Cu(111) versus a-Al₂O₃, both bare, initial uptake of tetrakis(tert-butoxo)hafnium with no inhibitor, at 10 Pa precursor by transition-state theory on rev-vdW-DF2//r2SCAN+rVV10 (no better than guessing on published processes) (remark: this method missed its lab check on sticking probabilities; first steps on ideal surfaces, not a film's selectivity; one patch of a glass that a learned potential made; this approach missed its lab check on selectivity; uptake on bare Al2O3 may be too high) => log10 of the uptake rate on Cu(111) over that on bare Al2O3 (150 °C) -5.1